DFT results

With DFT-r2SCAN, we obtain for a (110)-oriented surface of Ti-Ta-W compound TiTa4W5 (P4/mmm, tetragonal) (d_slab = 9.0 Å) an average nearest-neighbor distance ⟨d_NN⟩ of 2.717 Å, a geometric slab thickness excluding atomic radii of 6.775 Å and a smallest interatomic separation of 2.657 Å.
With DFT-r2SCAN, we obtain for a (100)-oriented surface of yttrium scandium indium nitride Y3Sc2InN6 (C2/m, monoclinic) (d_slab = 15.0 Å) an average nearest-neighbor distance ⟨d_NN⟩ of 2.218 Å, a geometric slab thickness excluding atomic radii of 13.37 Å and a smallest interatomic separation of 2.090 Å.
With DFT-HSE06, we obtain for a (010)-oriented ordered Cs0.5K0.5C surface (Pnma, orthorhombic) (d_slab = 11.7 Å) an average nearest-neighbor distance ⟨d_NN⟩ of 2.143 Å, a geometric slab thickness excluding atomic radii of 9.008 Å and a smallest interatomic separation of 1.257 Å.
Calculations on a (101)-oriented surface of Ta-Co-Al compound Ta4CoAl (P4/mcc, tetragonal) (d_slab = 7.8 Å) with DFT-r2SCAN yield an average nearest-neighbor distance ⟨d_NN⟩ of 2.515 Å, a geometric slab thickness excluding atomic radii of 6.433 Å and a smallest interatomic separation of 2.355 Å.
Calculations on a (110) film of IrCoCuAl (about 8 Å thick, with Ga for the outermost Al) with DFT-PBEsol yield an average nearest-neighbor distance ⟨d_NN⟩ of 2.501 Å, a z_max − z_min of the atomic positions of 6.668 Å and a substituent–host nearest-neighbor distance in the film of 2.538 Å.
Calculations on a (100)-oriented surface of Ba-Ag-Sn compound BaAgSn (P4/nmm, tetragonal) (d_slab = 12.2 Å) with DFT-r2SCAN yield an average nearest-neighbor distance ⟨d_NN⟩ of 3.008 Å, a geometric slab thickness excluding atomic radii of 10.04 Å and a smallest interatomic separation of 2.740 Å.
Calculations on a (001)-oriented surface of cobalt chromium phosphide CoCrP2 (P21/m, monoclinic) (d_slab = 5.8 Å) with DFT-r2SCAN yield an average nearest-neighbor distance ⟨d_NN⟩ of 2.253 Å, a geometric slab thickness excluding atomic radii of 5.279 Å and a smallest interatomic separation of 2.189 Å.
With DFT-r2SCAN, we obtain for a (100)-oriented surface of Ti-Mo compound TiMo3 (Cmmm, orthorhombic) (d_slab = 9.4 Å) an average nearest-neighbor distance ⟨d_NN⟩ of 2.585 Å, a geometric slab thickness excluding atomic radii of 8.082 Å and a smallest interatomic separation of 2.451 Å.